Calculated properties

formula & symmetry & functional & result \\
\hline
Pd2Au3Ga2 & C2/m & r2SCAN & interband contribution to ε_2 at 3 eV 10; interband contribution to ε_2 at 5 eV 7.1 \\
Sc6Ge2BiSe3 & C2/m, no. 12 & r2SCAN & interband contribution to ε_2 at 0.5 eV 1.8; interband contribution to ε_2 at 0.75 eV 4.7; interband contribution to ε_2 at 1 eV 9.4; interband contribution to ε_2 at 1.25 eV 13; interband contribution to ε_2 at 1.5 eV 14; interband contribution to ε_2 at 2 eV 14 \\